DFT results

We ran HISS on Mg6ZnSn in Amm2, no. 38 (remark: doubtful: the k-mesh, or the interpolation on it, may be too coarse) and found that its density of electronic states g(E) within roughly 0.2 eV on either side of the Fermi level is 0.299 states/eV per atom.
When SrPt3Sn2 in P6/mmm, no. 191 is calculated with DFT-r2SCAN, the density of electronic states g(E) within roughly 0.2 eV on either side of the Fermi level is 0.647 states/eV per atom.
We ran DFT-r2SCAN on ordered MoSn1.5Ge0.5 in Fmm2, no. 42 and found that its density of electronic states g(E) within roughly 0.2 eV on either side of the Fermi level is 0.376 states/eV per atom.
We ran vdW-DF3-opt1 on Hf5BN4 in I4/m, no. 87 (at 1.5 GPa) and found that its density of electronic states g(E) within roughly 0.2 eV on either side of the Fermi level is 0.254 states/eV per atom.
When NiPd4Al5 in P4/mmm (on the lattice of NiCu4Al5) is calculated with LAK, the density of electronic states g(E) within roughly 0.2 eV on either side of the Fermi level is 0.304 states/eV per atom.
We ran PBEsol+SOC on TiCu3Al2 in P4/mmm, no. 123 and found that its density of electronic states g(E) within roughly 0.2 eV on either side of the Fermi level is 0.407 states/eV per atom, its maximum site-projected spin moment is 0.542 Bohr magnetons and its maximum absolute local orbital moment is 0.007 Bohr magnetons.
We ran WC on Au7Sn in Fm-3m and found that its density of electronic states g(E) within roughly 0.2 eV on either side of the Fermi level is 0.304 states/eV per atom.
When trigonal barium disilicide in P-3m1, no. 164 (+5.4% shear strain between [0001] and [1-100]) is calculated with DFT-r2SCAN, the density of electronic states g(E) within roughly 0.2 eV on either side of the Fermi level is 0.287 states/eV per atom, the mean Fermi velocity ⟨vF⟩ is 5.664 10⁵ m/s, the polarization-averaged intraband plasma energy is 3.440 eV, the direction-averaged ρλ is 28.07 10⁻¹⁶ Ω m², the strain energy is 11.52 meV atom⁻¹ and the shear stress is 2.614 GPa.
We ran DFT (LDA) on Ca2HfZrSbP3 in Pm, no. 6 (at 1 GPa) and found that its density of electronic states g(E) within roughly 0.2 eV on either side of the Fermi level is 0.192 states/eV per atom.
When ScZr2ZnN in P4/mmm is calculated with DFT-HSE06, the density of electronic states g(E) within roughly 0.2 eV on either side of the Fermi level is 0.341 states/eV per atom, the Hill-averaged shear modulus GH is 98.24 GPa, the Young's modulus (Voigt–Reuss–Hill average) is 238.7 GPa, the C11 is 309.3 GPa, the C12 is 72.67 GPa and the C13 is 60.45 GPa.
We ran rVV10 on VMoSSe3 in P3m1 and found that its density of electronic states g(E) within roughly 0.2 eV on either side of the Fermi level is 0.178 states/eV per atom, its spin polarization near the Fermi level is -55.96 % and its maximum site-projected spin moment is 0.914 Bohr magnetons.
When Ti2Cr in Cmcm, no. 63 (-1.2% uniaxial strain along [010]) is calculated with DFT-PBEsol, the density of electronic states g(E) within roughly 0.2 eV on either side of the Fermi level is 1.361 states/eV per atom, the strain energy is 0.589 meV atom⁻¹ and the longitudinal stress in uniaxial tension (+) or compression (−) is -1.465 GPa.
When VW7 in P4/mmm, no. 123 is calculated with MS2, the density of electronic states g(E) within roughly 0.2 eV on either side of the Fermi level is 0.383 states/eV per atom.
We ran DFT-HSE06 on GaSb3STe5 in R3m (at 4 GPa) and found that its density of electronic states g(E) within roughly 0.2 eV on either side of the Fermi level is 0.076 states/eV per atom.
We ran DFT-HSE06 on ε-titanium monoxide (+3% biaxial strain in the (0001) plane) and found that its density of electronic states g(E) within roughly 0.2 eV on either side of the Fermi level is 0.079 states/eV per atom, its strain energy is 27.05 meV atom⁻¹ and its ⟨σ∥⟩ (tension positive) is 13.43 GPa.
When NiCuZnAl in F-43m, no. 216 is calculated with mBEEF, the density of electronic states g(E) within roughly 0.2 eV on either side of the Fermi level is 0.314 states/eV per atom and the mean Fermi velocity ⟨vF⟩ is 9.695 10⁵ m/s.
We ran DFT-HSE06 on VAl in Cmmm and found that its density of electronic states g(E) within roughly 0.2 eV on either side of the Fermi level is 0.408 states/eV per atom and its mean Fermi velocity ⟨vF⟩ is 4.821 10⁵ m/s.
We ran DFT (LDA) on PbGe4C in I-4m2, no. 119 (at 3 GPa) and found that its density of electronic states g(E) within roughly 0.2 eV on either side of the Fermi level is 0.231 states/eV per atom.
We ran LAK on InAu2ZnAl in P3m1, no. 156 and found that its density of electronic states g(E) within roughly 0.2 eV on either side of the Fermi level is 0.280 states/eV per atom.
When KAgSbCl6 in C2, no. 5 is calculated with WC (remark: doubtful: the average over energy may be far from the value at the Fermi level itself, and can even change the other way), the density of electronic states g(E) within roughly 0.2 eV on either side of the Fermi level is 0.611 states/eV per atom.
We ran WC on SrNi2As2 in I4/mmm, no. 139 and found that its density of electronic states g(E) within roughly 0.2 eV on either side of the Fermi level is 0.646 states/eV per atom.
When Y4Si2N in I4/mmm is calculated with DFT-HSE06, the density of electronic states g(E) within roughly 0.2 eV on either side of the Fermi level is 0.636 states/eV per atom.
We ran DFT-HSE06 on La2AgAuIn2Ga4 in C2, no. 5 (+0.8% biaxial strain in the (001) plane) and found that its density of electronic states g(E) within roughly 0.2 eV on either side of the Fermi level is 0.209 states/eV per atom, its strain energy is 1.417 meV atom⁻¹ and its ⟨σ∥⟩ (tension positive) is 1.173 GPa.
We ran PBEsol+SOC on MgZr3As in Pm-3m, no. 221 and found that its density of electronic states g(E) within roughly 0.2 eV on either side of the Fermi level is 0.769 states/eV per atom.